PbTiO3 with the perovskite structure, (001) epilayer, 0% equibiaxial strain, Amm2, pseudocubic axes chosen so that a ≤ b by DFT-LDA (remark: not checked against measurements; the cell is polar, so this may be a frozen ferroelectric's response) -> ionic polarization P_ion (nominal charges) 40.3 μC cm⁻²
rutile TiO2 supercell (16 formula units) containing 1 oxygen vacancy and 1 Pb substituting for Ti, lowest-energy config. found, stress = 0, SG Cm, ideal rutile axes, a ≤ b by DFT (PBEsol) (remark: not checked against measurements; the rutile cell is partly reconstructed; the rutile cell can't hold a distortion that may lower it; the cell is polar, so this may be a frozen ferroelectric's response; undoped rutile TiO2 comes out much too soft; includes local shifts around the defects) -> ionic polarization P_ion (nominal charges) 11.9 μC cm⁻²
rutile TiO2 supercell (8 formula units) containing 1 oxygen vacancy and 1 Mg substituting for Ti, most energetically favorable configuration examined, (110) film with -2% biaxial misfit strain, symmetry Cm, ideal rutile parent-cell axes a ≤ b by DFT-LDA (remark: not checked against measurements; for one orientation of the dopants; the cell is polar, so this may be a frozen ferroelectric's response; undoped rutile TiO2 comes out much too soft; includes local shifts around the defects) -> ionic polarization P_ion (nominal charges) 15.8 μC cm⁻²
CaTiO3 with the perovskite structure, pseudomorphic (001) layer, equibiaxial strain +1%, crystal symmetry P1, pseudocubic axis convention a ≤ b by r2SCAN+rVV10 (remark: not checked against measurements; functionals disagree on how polar it is; the cell is polar, so this may be a frozen ferroelectric's response) -> ionic polarization P_ion (nominal charges) 11.0 μC cm⁻²
perovskite SrHfO3 with 1 Al for Hf and 1 interstitial H in 8 formula units, lowest arrangement found, stress-free, space group P1, pseudocubic axes a ≤ b ≤ c by DFT (PBEsol) (remark: not checked against measurements; the cell is polar, so this may be a frozen ferroelectric's response; includes local shifts around the defects) -> ionic polarization P_ion (nominal charges) 2.6 μC cm⁻²
rutile cell of 8 TiO2 formula units in which zirconium replaces 4 of the titanium atoms, single stress-free SQS cell, Cm, axes as in undistorted rutile, a ≤ b by r2SCAN+rVV10 (remark: not checked against measurements; the cell is polar, so this may be a frozen ferroelectric's response; its symmetry isn't settled; undoped rutile TiO2 comes out much too soft; includes local shifts around the defects) -> ionic polarization P_ion (nominal charges) 8.7 μC cm⁻²
perovskite SrTiO3 with 1 Sc for Ti and 1 Nb for Ti in 8 formula units, lowest arrangement found, stress-free, space group Cm, pseudocubic axes a ≤ b ≤ c by DFT-LDA (remark: not checked against measurements; functionals give different space groups; the cell is polar, so this may be a frozen ferroelectric's response; omits the quantum motion that keeps real SrTiO3 non-polar; includes local shifts around the defects) -> ionic polarization P_ion (nominal charges) 7.6 μC cm⁻²
rutile TiO2, (100) film strained 50% of the way to the lattice of MoO2, space group Pnnm, the ideal rutile cell's axes by DFT-LDA (remark: not checked against measurements; undoped rutile TiO2 comes out much too soft) -> ionic polarization P_ion (nominal charges) 0.0 μC cm⁻²
8-formula-unit anatase TiO2 cell containing 1 In_Ti and 1 Cl_O, most stable configuration found, fully relaxed cell, P1 symmetry, ideal anatase axes with a ≤ b by DFT-LDA (remark: not checked against measurements; functionals give different forms of the anatase cell; functionals disagree on how polar it is; the cell is polar, so this may be a frozen ferroelectric's response; one mode may be slightly unstable; includes local shifts around the defects) -> ionic polarization P_ion (nominal charges) 8.8 μC cm⁻²
SrTiO3 with the perovskite structure, (110) film at -2% biaxial strain, space group Imm2, pseudocubic axes a ≤ b by r2SCAN+rVV10 (remark: not checked against measurements; functionals disagree on whether it's polar; the cell is polar, so this may be a frozen ferroelectric's response; omits the quantum motion that keeps real SrTiO3 non-polar) -> ionic polarization P_ion (nominal charges) 3.2 μC cm⁻²
superlattice of alternating (111) layers of perovskite SrTiO3 and LaScO3, 3/1 cation-plane stacking, zero stress, P1 symmetry, pseudocubic a ≤ b ≤ c by DFT-LDA (remark: not checked against measurements; the cell is polar, so this may be a frozen ferroelectric's response; omits the quantum motion that keeps real SrTiO3 non-polar) -> ionic polarization P_ion (nominal charges) 6.3 μC cm⁻²
NaTaO3 with the perovskite structure, (001) film at -3% biaxial strain, space group Pna21, pseudocubic axes a ≤ b by r2SCAN+rVV10 (remark: not checked against measurements; the cell is polar, so this may be a frozen ferroelectric's response; the soft mode is very sensitive to the pseudopotentials) -> ionic polarization P_ion (nominal charges) 11.2 μC cm⁻²